Computed values

Calculations on Fe5GaGe2 in Cmcm with r²SCAN yield a mass per unit volume of 7.91 g/cm3, an energy relative to the most stable decomposition products of 108 meV atom⁻¹, a cohesive energy per atom of 4.22 eV per atom and a N(E_F) of 0.46 per eV per atom.

With r²SCAN, we obtain for Mg7Ga in No. 225 a mass per unit volume of 2.31 g/cm3, an energy relative to the most stable decomposition products of 51 meV atom⁻¹, a cohesive energy per atom of 1.86 eV per atom and a N(E_F) of 0.38 per eV per atom.